Simulation summary

sapphire (alumina), C–Hf complex (C_Al–Hf_Al), charge +1, spin 1/2, about C3 symmetry, nucleus: O with 2 Al at 1.77 to 1.80 Å and 1 Hf at 1.99 Å, 2.65 Å from the atom with the most spin, mean of 3 alike by HSE06 (remark: this charge is never the stable one) → principal component of A(¹⁷O) with the smallest absolute value -3.71 MHz, intermediate-magnitude principal value of the ¹⁷O hyperfine tensor -3.75 MHz, ¹⁷O A-tensor eigenvalue of largest magnitude -12.9 MHz, core contribution to the ¹⁷O Fermi contact term 2.02 MHz
polar orthorhombic hafnium oxide (Pca2₁), Zr–O complex (Zr_Hf–Oᵢ), charge -1, spin 1/2, about C1 symmetry, nucleus: O with 3 Hf at 2.03 to 2.18 Å, 2.37 Å from the atom with the most spin by HSE06 (remark: this charge is never the stable one; the electron may be partly the host's own) → principal component of A(¹⁷O) with the smallest absolute value -0.80 MHz, intermediate-magnitude principal value of the ¹⁷O hyperfine tensor -0.95 MHz, ¹⁷O A-tensor eigenvalue of largest magnitude -10.3 MHz, core contribution to the ¹⁷O Fermi contact term 2.32 MHz
alpha-quartz silica, P–S complex (P_Si–S_O), charge 0, spin 1/2, about C1 symmetry, nucleus: O with 1 P at 1.63 Å and 1 Si at 1.64 Å, 1.63 Å from the atom with the most spin by HSE06 (remark: this charge is never the stable one) → principal component of A(¹⁷O) with the smallest absolute value -63.3 MHz, intermediate-magnitude principal value of the ¹⁷O hyperfine tensor -65.4 MHz, ¹⁷O A-tensor eigenvalue of largest magnitude -142 MHz, core contribution to the ¹⁷O Fermi contact term 19.9 MHz
HfZrO4 (Pc), F on O's site next to Si on Hf's site, polar orthorhombic phase, Hf and Zr in alternate (001) planes, charge 0, spin 1/2, on the O site with 2 Hf and 1 Zr at a mean 2.11 Å, about C1 symmetry, nucleus: O with 1 Si at 1.70 Å and 2 Zr at 2.11 to 2.26 Å, 1.7 Å from the atom with the most spin by HSE06 (remark: this charge is never the stable one) → principal component of A(¹⁷O) with the smallest absolute value -35.2 MHz, intermediate-magnitude principal value of the ¹⁷O hyperfine tensor -35.4 MHz, ¹⁷O A-tensor eigenvalue of largest magnitude -53.6 MHz, core contribution to the ¹⁷O Fermi contact term 4.01 MHz
monoclinic ZrO2 (P21/c), Si on Zr's site next to Si on Zr's site, charge +1, spin 1/2, about C1 symmetry, nucleus: O with 1 O at 2.13 Å and 3 Zr at 2.16 to 2.21 Å, with the most spin by HSE06 → principal component of A(¹⁷O) with the smallest absolute value 15.9 MHz, intermediate-magnitude principal value of the ¹⁷O hyperfine tensor 17.0 MHz, ¹⁷O A-tensor eigenvalue of largest magnitude -272 MHz, core contribution to the ¹⁷O Fermi contact term 83.0 MHz
beta-gallium oxide, Fe–Li complex (Fe_Ga–Liᵢ), charge +1, spin 5/2, on the Ga site with 6 O at a mean 2.00 Å, about C1 symmetry, nucleus: O with 2 Ga at 1.84 Å and 1 Fe at 1.95 Å, 1.95 Å from the atom with the most spin by HSE06 → principal component of A(¹⁷O) with the smallest absolute value -12.4 MHz, intermediate-magnitude principal value of the ¹⁷O hyperfine tensor -15.4 MHz, ¹⁷O A-tensor eigenvalue of largest magnitude -19.6 MHz, core contribution to the ¹⁷O Fermi contact term 2.83 MHz